First-principles data

- CdHg2Zn2Se5(11-20) (space group R3m), 8.4 Å thick layer: r2SCAN+rVV10 surface energy σ 0.36 J m⁻²
- CSi7 (space group C2/m), (100) surface, 3.7 Å film: vdW-DF-cx (remark: doubtful: it includes the strain energy of another functional's geometry) surface energy σ 0.68 J m⁻²